[PBEsol on r2SCAN+rVV10 geometries] a free-standing (001) film of 6 cation layers cut from brookite (Pbca) TiO2, indexed on a 9.2 × 5.4 × 5.1 Å cell, with 2 × (O replaced by 2 F) on each face per 50 Å² cell (remark: not checked against measurements; these methods wrongly put other TiO2 phases below rutile): energy relative to the bulk rutile (P42/mnm) phase and free HF and H2O at 0 K = -62.8 meV per cation, excess energy of the underlying bulk polymorph over bulk rutile (P42/mnm) = -41.9 meV per cation